Calculated properties

## L12 CrPt3 (Pm-3m), (311) surface, 7.0 Å film
HSE06 hybrid DFT results
electronic density of states near the Fermi level (within about 0.2 eV): 0.517 states/eV per atom
spin polarization around the Fermi energy: 7.29 %

## AlMo6Ti (C2/m, no. 12), neutral oxygen interstitial defect (O_i), 24-atom cell
r2SCAN meta-GGA results
electronic density of states near the Fermi level (within about 0.4 eV): 0.613 states/eV per atom

## Nb4Ta2CN5 (Pmm2, no. 25), tungsten-for-tantalum substitution (WTa) (next to 6 N), 1 in 8
GGA-PBEsol results
substitutional energy: 1.29 eV

## TlPr3 (Pm-3m, no. 221)
v2-sregTM results
electronic density of states near the Fermi level (within about 0.4 eV): 2.972 states/eV per atom
spin polarization around the Fermi energy: 69.34 %
largest atomic spin magnetic moment: 2.242 μB